DFT results

Within r2SCAN+D4, wurtzite-derived ZnSiN2 is found to have an enthalpy of formation of -1.0 eV per atom.

CdI2-type GeI2 was studied in r2SCAN, corrected for spin-orbit coupling, where its enthalpy of formation equals -0.3 eV per atom. In experiments on it, the formation enthalpy is -92 kJ/mol, or -0.318 eV/atom (298 K).